DFT results

sodalite-type WAl6Sr4O16 (I-43m, cubic); r2SCAN shifted to the HSE06 gap; energy at which direct absorption first reaches 10 per micrometre: 6.51 eV; direct absorption coefficient at 589 nm: 0.00 per μm; ideal PCE at 0.5 μm absorber thickness (direct transitions only): 0.0 %
Ba2ZrSnO6 (Fm-3m); r2SCAN shifted to the HSE06 gap; energy at which direct absorption first reaches 10 per micrometre: 6.63 eV; direct absorption coefficient at 589 nm: 0.00 per μm; ideal PCE at 0.5 μm absorber thickness (direct transitions only): 0.0 %
Eu2Ti2O7 (Fd-3m); r2SCAN shifted to the HSE06 gap; energy at which direct absorption first reaches 10 per micrometre: 3.40 eV; direct absorption coefficient at 589 nm: 0.00 per μm; ideal PCE at 0.5 μm absorber thickness (direct transitions only): 2.1 %
radium gadolinium tantalum oxide (Ra2GdTaO6) (Fm-3m, cubic); r2SCAN shifted to the HSE06 gap; energy at which direct absorption first reaches 10 per micrometre: 5.61 eV; direct absorption coefficient at 589 nm: 0.00 per μm; ideal PCE at 0.5 μm absorber thickness (direct transitions only): 0.0 %
N2H8NaFeF6 (Fm-3m, cubic); r2SCAN+U shifted to the HSE06 gap; energy at which direct absorption first reaches 10 per micrometre: 6.46 eV; direct absorption coefficient at 589 nm: 0.00 per μm; ideal PCE at 0.5 μm absorber thickness (direct transitions only): 0.0 %
Na2Cl3F6 (C2/c); r2SCAN shifted to the HSE06 gap; energy at which direct absorption first reaches 10 per micrometre: 0.36 eV; ideal PCE at 0.5 μm absorber thickness (direct transitions only): 5.5 %
ordered spinel lithium pentaferrite; r2SCAN+U shifted to the HSE06 gap; energy at which direct absorption first reaches 10 per micrometre: 3.77 eV; direct absorption coefficient at 589 nm: 0.00 per μm; ideal PCE at 0.5 μm absorber thickness (direct transitions only): 1.2 %
Na6O5PI (F-43m, cubic); r2SCAN shifted to the HSE06 gap; energy at which direct absorption first reaches 10 per micrometre: 6.19 eV; direct absorption coefficient at 589 nm: 0.00 per μm; ideal PCE at 0.5 μm absorber thickness (direct transitions only): 0.0 %
ThTl2TeO6 (Fm-3m, cubic); r2SCAN shifted to the HSE06 gap; energy at which direct absorption first reaches 10 per micrometre: 4.83 eV; direct absorption coefficient at 589 nm: 0.00 per μm; ideal PCE at 0.5 μm absorber thickness (direct transitions only): 1.7 %
radium scandium tantalum oxide (Ra2ScTaO6) (Fm-3m, cubic); r2SCAN shifted to the HSE06 gap; energy at which direct absorption first reaches 10 per micrometre: 5.21 eV; direct absorption coefficient at 589 nm: 0.00 per μm; ideal PCE at 0.5 μm absorber thickness (direct transitions only): 0.0 %
sodium zinc fluoride (Na6ZnF8) (Fm-3m, cubic); r2SCAN shifted to the HSE06 gap; energy at which direct absorption first reaches 10 per micrometre: 8.89 eV; direct absorption coefficient at 589 nm: 0.00 per μm; ideal PCE at 0.5 μm absorber thickness (direct transitions only): 0.0 %
sodium thallium molybdenum fluoride (NaTl2MoF6) (Fm-3m, cubic); r2SCAN+U shifted to the HSE06 gap; energy at which direct absorption first reaches 10 per micrometre: 5.08 eV; direct absorption coefficient at 589 nm: 0.00 per μm; ideal PCE at 0.5 μm absorber thickness (direct transitions only): 0.3 %
Mg3VO4 (Pm-3m); r2SCAN+U shifted to the HSE06 gap; energy at which direct absorption first reaches 10 per micrometre: 5.07 eV; direct absorption coefficient at 589 nm: 0.00 per μm; ideal PCE at 0.5 μm absorber thickness (direct transitions only): 0.1 %
cubic double perovskite BiKRb2F6; r2SCAN shifted to the HSE06 gap; energy at which direct absorption first reaches 10 per micrometre: 6.24 eV; direct absorption coefficient at 589 nm: 0.00 per μm; ideal PCE at 0.5 μm absorber thickness (direct transitions only): 0.0 %
cesium rubidium gallium fluoride (Cs2RbGaF6) (Fm-3m, cubic); r2SCAN shifted to the HSE06 gap; energy at which direct absorption first reaches 10 per micrometre: 9.43 eV; direct absorption coefficient at 589 nm: 0.00 per μm; ideal PCE at 0.5 μm absorber thickness (direct transitions only): 0.0 %
rubidium cadmium fluoride (Rb6CdF8) (Fm-3m, cubic); r2SCAN shifted to the HSE06 gap; energy at which direct absorption first reaches 10 per micrometre: 7.92 eV; direct absorption coefficient at 589 nm: 0.00 per μm; ideal PCE at 0.5 μm absorber thickness (direct transitions only): 0.0 %
Cs2AgCmI6 (Fm-3m, cubic); r2SCAN+rVV10 shifted to the HSE06 gap; energy at which direct absorption first reaches 10 per micrometre: 4.57 eV; direct absorption coefficient at 589 nm: 0.00 per μm; ideal PCE at 0.5 μm absorber thickness (direct transitions only): 0.2 %
rubidium lithium bismuth chloride (Rb2LiBiCl6) (Fm-3m, cubic); r2SCAN shifted to the HSE06 gap+SOC; energy at which direct absorption first reaches 10 per micrometre: 3.89 eV; direct absorption coefficient at 589 nm: 0.00 per μm; ideal PCE at 0.5 μm absorber thickness (direct transitions only): 0.1 %
rubidium lithium gadolinium fluoride (Rb2LiGdF6) (Fm-3m, cubic); r2SCAN shifted to the HSE06 gap; energy at which direct absorption first reaches 10 per micrometre: 9.85 eV; direct absorption coefficient at 589 nm: 0.00 per μm; ideal PCE at 0.5 μm absorber thickness (direct transitions only): 0.0 %
francium thallium lutetium fluoride (Fr2TlLuF6) (Fm-3m, cubic); r2SCAN shifted to the HSE06 gap; energy at which direct absorption first reaches 10 per micrometre: 6.32 eV; direct absorption coefficient at 589 nm: 0.00 per μm; ideal PCE at 0.5 μm absorber thickness (direct transitions only): 0.0 %
Zr2Ba2Si3O12 (P213, cubic); r2SCAN shifted to the HSE06 gap; energy at which direct absorption first reaches 10 per micrometre: 6.57 eV; direct absorption coefficient at 589 nm: 0.00 per μm; ideal PCE at 0.5 μm absorber thickness (direct transitions only): 0.0 %
Li2PtH6 (Fm-3m); r2SCAN shifted to the HSE06 gap; energy at which direct absorption first reaches 10 per micrometre: 5.65 eV; direct absorption coefficient at 589 nm: 0.00 per μm; ideal PCE at 0.5 μm absorber thickness (direct transitions only): 0.0 %
gold selenide (Au2Se) (Pn-3m, cubic); r2SCAN+rVV10 shifted to the HSE06 gap; energy at which direct absorption first reaches 10 per micrometre: 3.69 eV; direct absorption coefficient at 589 nm: 0.00 per μm; ideal PCE at 0.5 μm absorber thickness (direct transitions only): 1.4 %
pyrochlore gadolinium hafnate; r2SCAN shifted to the HSE06 gap; energy at which direct absorption first reaches 10 per micrometre: 5.99 eV; direct absorption coefficient at 589 nm: 0.00 per μm; ideal PCE at 0.5 μm absorber thickness (direct transitions only): 0.0 %